compound; space group; case; method; remark; result
FeNiB; Amm2, No. 38; -; GGA-PBE; -; enthalpy of formation -0.25 eV per atom
MgZnSe2; R3m; +1.5% biaxial strain in the (0001) plane, other dimensions held; DFT-LDA; -; "E_strain 4.174 meV per atom; average in-plane normal stress (+ tensile, − compressive) 1.950 GPa"
CdMnTe2; Cm, No. 8; uniaxial strain ε = +3% along [100]; GGA-PBE; doubtful; m_h* (harmonic average over directions) 0.308 m_0
HfSSe; P3m1, No. 156; (0001) in-plane biaxial strain of -1.5%; DFT-LDA; doubtful: the gap is so narrow that the bands may be crossed or inverted; calculated band-gap energy 0.05 eV
Sc3CoBC3; Cm; +1.5% uniaxial strain along [100]; GGA-PBE; -; "lattice parameter a 13.19 Å; lattice parameter b 3.388 Å; unit-cell parameter c 4.433 Å; calculated density 4.285 g/cm^3; mean nearest-neighbor separation 1.881 Å; shortest Co–neighbor distance in the first coordination shell 2.089 Å"
Hf2BO; R-3m, No. 166; constrained to the Hf2CO lattice; DFT-LDA; -; "electronic DOS in a window of about ±0.2 eV centered on the Fermi energy 0.287 states/eV per atom; mean magnitude of the group velocity on the Fermi surface 6.887 10⁵ m/s"
Al3V3N8; Pm, No. 6; -; B3LYP; -; calculated band-gap energy 2.02 eV
CuAu-ordered Al0.5In0.5As; -; -; GGA-PBE; -; calculated minimum direct band gap 0.718 eV